Calculated properties

RhSi [Pnma], Sb on Rh's site, rich limits set by the pure elements or spontaneous vacancies, ignoring other compounds
functional: PBEsol on r2SCAN geometries
remark: not checked against measurements
solution energy (Rh-rich, Sb from bulk Sb): 4.09 eV
solution energy (Si-rich, Sb from bulk Sb): 2.32 eV

amorphous In-Ga-Zn-O (In:Ga:Zn = 2:1:3), Ga atom (bonded to 5 O; 3.29 Å from the defect) at two interstitial H from a split H2 (charge 0; as one H on metal and a hydroxyl; the metals nearest to either H are Zn at 1.7 Å, Zn at 1.8 Å, Zn at 2.2 Å, In at 2.6 Å and In at 2.8 Å)
functional: r²SCAN
remark: such values missed their lab check; a learned potential made the glass
quadrupole coupling C_Q of ⁷¹Ga: -9.8 MHz
field-gradient asymmetry η: 0.63

gas-phase ligand exchange Rh(hfac)(CO)2 + SiH(CH3)3 → RhH(CO)2 + Si(CH3)3(OC(CF3)(CHC(CF3)(O))), hfac: hexafluoroacetylacetonate
functional: PW6B95-D3(BJ)//ωB97X-D3(BJ)
remark: not checked against measurements
reaction enthalpy at 298 K: 82.7 kJ/mol

the reaction RuCp2* → Ru(Cp)* + (Cp)* on Al-terminated RuAl(100) precovered with 16.1 H per nm², 1.61 nm² cell
functional: harmonic transition-state theory on r2SCAN+rVV10//rev-vdW-DF2
remark: the same calculation in rev-vdW-DF2 missed its lab check on clean surfaces' barriers; any barrier to entering the layer is left out; the saddle is mainly another motion than the bond's breaking; may be too fast, as any rise to the separated fragments isn't counted
log10 of the reaction probability per collision from the gas (300 °C, if the layer doesn't block it): -3.8

Al3Hf [I4/mmm], 0.2 at.% excess Al, D022 structure
functional: r2SCAN + dilute-defect thermodynamics
remark: this method missed its lab check on diffusion in compounds; a lower path may exist
effective activation energy at 300 °C of diffusion by the divacancy, formation plus migration (along c): 5.21 eV
effective activation energy at 300 °C of diffusion by the Hf interstitial, formation plus migration (along c): 6.45 eV

V_O near the a-Al2O3/1L-MoS2 interface, 1.5 Å into the amorphous Al2O3 from interface 1, at a site bonded to 3 Al
functional: HSE06+D3(BJ)
remark: one site in one model; one charge is only metastable; includes a wider rearrangement of the stack; not converged with the cell's size; a charge may be bound only by the small cell; a lower structure may be missing; this method missed its lab check
transition level above valence band of monolayer MoS2 (+2/+1): 3.48 eV
transition level below conduction band of monolayer MoS2 (+2/+1): -1.36 eV
transition level above valence band of amorphous Al2O3 (+2/+1): 4.09 eV
transition level below conduction band of amorphous Al2O3 (+2/+1): 1.35 eV

aqueous oxidation of the Ge-Si bond of Ge(OH)-Si at a corner of a ten-atom cage cut from silicon and capped with H, as on a (111) face, with Si elsewhere (a cluster model of SiGe) by H2O2, 3 further explicit waters, etchant at 1 mol/L, an alternative to the lowest path found, multistep oxidation
functional: PBE0-D3(BJ)/SMD//B3LYP-D4
remark: this method missed its lab check; ωB97M-V's barriers for Ge and SiGe are far above those from measured etch rates
Gibbs energy barrier at 25 °C (largest rise from the reactants or any minimum reached first): 84.9 kJ/mol

ZnEt2 adsorbed on bare GaP(110), coverage 0.80 per nm², intact
functional: ωB97M-V//r2SCAN+rVV10
remark: the same calculation in r2SCAN+rVV10 missed its lab check; at best metastable, as a reacted form is lower in r2SCAN+rVV10
adsorption energy (negative if bound): -1.12 eV

amorphous In-Ga oxide (In:Ga = 3:1), nearest metal to an H on metal at an O vacancy holding two H (charge +2)
functional: HSE06 ΔSCF on r2SCAN geometries
remark: not checked against measurements; a learned potential made the glass; without the cell's charged background, about 0.2 eV higher per unit of positive charge; some sites include a lasting rearrangement of the glass
core-level Ga 2p binding-energy shift (relative to its element's mean in the defect-free film, mean over 5 sites where that is Ga): 0.17 eV
core-level Ga 2p binding-energy shift (relative to its element's mean in the defect-free film, lowest of 5 sites where that is Ga): -0.21 eV
core-level Ga 2p binding-energy shift (relative to its element's mean in the defect-free film, highest of 5 sites where that is Ga): 0.54 eV

GaAs (gallium(III) arsenide) [F-43m], P_Ga at the Ga core of the 90° Shockley partial dislocation, Burgers vector 1/6⟨112⟩, line along ⟨110⟩, glide plane (111), core structure: glide set, with the double-period reconstruction, one defect per 16.0 Å of line
functional: r²SCAN
distance from P to its nearest atom (in the bulk, charge +2): 2.39 Å
Löwdin charge of P (in the bulk, charge +2): 0.32 e

Sb (antimony) [R-3m], cleavage fracture on (0001) planes, A7 structure, cut between atomic planes 2.37 Å apart
functional: r²SCAN
traction (at a rigid opening of 1.05 Å): 1.33 GPa
traction (at a rigid opening of 1.4 Å): 1.13 GPa
traction (at a rigid opening of 1.9 Å): 0.77 GPa
traction (at a rigid opening of 2.6 Å): 0.39 GPa
traction (at a rigid opening of 3.6 Å): 0.12 GPa

rearranged amorphous SiO2 with F, one impact of a neutral 25 eV Xe atom, incident along the normal, aimed at a point 0.1 Å from the highest Si atom, on a line that passes 0.89 Å from F 0.8 Å above the top and 0.10 Å from Si 0.4 Å below the top, slab at 0 K, depths below the host's highest atom, negative above it
functional: r2SCAN molecular dynamics
remark: the total energy wasn't well conserved; one trajectory, not a mean; a learned potential made the glass
gain in potential energy (at 554.2 fs): 9.47 eV